When the tin nickel sulfide SnNi$_4$S$_4$ (I-42m, No. 121) is calculated with DFT-PBEsol, the calculated VBM–CBM gap is 0.00 eV.

We ran vdW-DF-cx on TaTiW$_2$Co$_8$ intermetallic (P3m1, No. 156) and found that its calculated VBM–CBM gap is 0.00 eV.

When the manganese osmium selenide MnOsSe$_2$ (P-4m2, No. 115) is calculated with PBEsol+DMFT, the calculated VBM–CBM gap is 0.00 eV.

We ran DFT-HSE06 on the cesium actinium selenide CsAcSe$_2$ (P6$_3$/mmc, No. 194) (on the lattice of CsAcTe2) and found that its calculated VBM–CBM gap is 3.00 eV.

When C$_4$Cl$_3$CoO$_4$Pb (R3, No. 146) (on the lattice of C4Cl3CoO4Sn) is calculated with HSE06+D3, the calculated VBM–CBM gap is 3.49 eV.

When Hf$_7$Ni$_6$ intermetallic (R-3m, No. 166) (on the lattice of Ti7Ni6) is calculated with DFT-HSE06, the calculated VBM–CBM gap is 0.00 eV.

We ran mBEEF on Sn2ZnCdTe4 (P3m1) and found that its calculated VBM–CBM gap is 0.28 eV.

We ran DFT-HSE06 on Fe$_5$Pt$_4$Ni intermetallic (Pmmm, No. 47) (+3.6% biaxial strain in the (001) plane) and found that its calculated VBM–CBM gap is 0.00 eV.

We ran HSE06+D3(BJ) on C$_{10}$H$_5$FN$_2$ (P-1, No. 2) (at 1.5 GPa) (remark: doubtful: the cell isn't fully relaxed) and found that its calculated VBM–CBM gap is 3.02 eV.

We ran DFT (LDA) on U$_2$Co$_2$Ga intermetallic (P4/mbm, No. 127) and found that its calculated VBM–CBM gap is 0.00 eV.

When Mg2Pd5P2 (P4/mmm) is calculated with DFT-HSE06, the calculated VBM–CBM gap is 0.00 eV.

When Ti2PdNiSi4 (Pm) (-3.6% uniaxial strain along [010], other dimensions held) is calculated with DFT-HSE06, the calculated VBM–CBM gap is 0.00 eV.

When Cs$_2$Hg$_2$Br$_2$I$_3$Cl (Pm, No. 6) (+1.6% uniaxial strain along [001]) is calculated with DFT (LDA) (remark: doubtful: the cell may not be fully relaxed), the calculated VBM–CBM gap is 2.26 eV.

We ran r2SCAN+D3(BJ) on Nb$_2$ZrSeTe$_5$ (P3m1, No. 156) (-2.4% biaxial strain in the (0001) plane) and found that its calculated VBM–CBM gap is 0.00 eV.

When Ca2HfNb3Ir4 (C222) (at 6 GPa) is calculated with DFT-HSE06, the calculated VBM–CBM gap is 0.00 eV.

When HfMnAuRh intermetallic (F-43m, No. 216) (on the lattice of HfMnIrRh) is calculated with LAK, the calculated VBM–CBM gap is 0.00 eV.

When MoIr3 (P63/mmc) (+3% uniaxial strain along [1-100], other dimensions held) is calculated with DFT-HSE06, the calculated VBM–CBM gap is 0.00 eV.

When InScPt2Ga2 (P-3m1) is calculated with HSEsol, the calculated VBM–CBM gap is 0.00 eV.

We ran v2-sregTM on ZrSnSSe3 (Cm) and found that its calculated VBM–CBM gap is 0.00 eV.

When tetragonal zircon bismuth vanadate (I4$_1$/amd, No. 141) (+1.6% biaxial strain in the (100) plane) is calculated with DFT-HSE06, the calculated VBM–CBM gap is 3.94 eV.

We ran rev-vdW-DF2 on SO$_2$ (sulfur dioxide) (Aea2, No. 41) (at 1.5 GPa) and found that its calculated VBM–CBM gap is 2.25 eV.

When C$_6$H$_{18}$Si$_2$Se (C2/c, No. 15) is calculated with PBEsol+D3(BJ), the calculated VBM–CBM gap is 4.36 eV.

We ran DFT-HSE06 on BaPdS$_2$O (Cmcm, No. 63) and found that its calculated VBM–CBM gap is 0.00 eV.

We ran HSE06+D3 on CaBeP2Te3Se3 (P1) and found that its calculated VBM–CBM gap is 1.64 eV.

We ran r2SCAN-L on Ta$_6$FeBi$_2$ intermetallic (P-62m, No. 189) and found that its calculated VBM–CBM gap is 0.00 eV.

We ran HSEsol on a 2D sheet of AlOCl (aluminum oxychloride) and found that its calculated VBM–CBM gap is 7.45 eV.

When C$_{26}$H$_{16}$S$_2$ (P2/c, No. 13) is calculated with HSE06+D3(BJ), the calculated VBM–CBM gap is 3.20 eV.

We ran DFT-HSE06 on the cadmium tungsten nitride CdWN$_2$ (P6$_3$/mmc, No. 194) and found that its calculated VBM–CBM gap is 0.00 eV.

We ran MS2 on bcc chromium (+6.75% shear strain between [001] and [110]) and found that its calculated VBM–CBM gap is 0.00 eV. Measurements on unstrained Cr (bcc, Im-3m) find a band gap of 0 eV (a metal, no gap).

When Li$_2$SnF$_6$ (lithium hexafluorostannate) (P-31m, No. 162) (on the lattice of Li2PbF6) is calculated with DFT-HSE06, the calculated VBM–CBM gap is 7.46 eV.

We ran MS-PBEl on B2 yttrium antimonide and found that its calculated VBM–CBM gap is 0.00 eV.

We ran r2SCAN+D3(BJ) on rhombohedral arsenic telluride (+0.75% biaxial strain in the (0001) plane) and found that its calculated VBM–CBM gap is 0.21 eV. Measurements on unstrained As2Te3 (amorphous) find an optical gap of 0.87 eV.